Computed values

formula; symmetry; theory; unscreened plasma frequency [eV]; Fermi-surface rms average of vF [×10⁵ m/s]; λ × ρ0 [×10⁻¹⁶ Ω m²]; ħω_p,min [eV]; maximum plasma energy ħω_p [eV]; resistivity–mean free path product along the best axis [×10⁻¹⁶ Ω m²]
LaC; C2/m; r2SCAN+rVV10; 2.97; 4.04; 23.9; 2.48; 3.57; 18.1
SnPd6Sr2P; R-3m; r2SCAN; 3.04; 3.99; 23.6; 2.46; 3.29; 20.8